## HfO2(-111) (monoclinic phase), bare surface modified by O → S exchange at 5.3 nm⁻², recoil ejection of HfS from the surface, outward-normal kick to the whole HfS group incl. shared ligands, 3 Hf-O, 2 Hf-S and 1 S-Hf bonds to the surface, Hf 1.44 Å below the highest atom, 1.31 nm² cell, 0 K
HSE06 on r²SCAN geometries results
remark: not checked against measurements
frozen-atom removal energy (to take neutral HfS far away with every atom frozen): 14.89 eV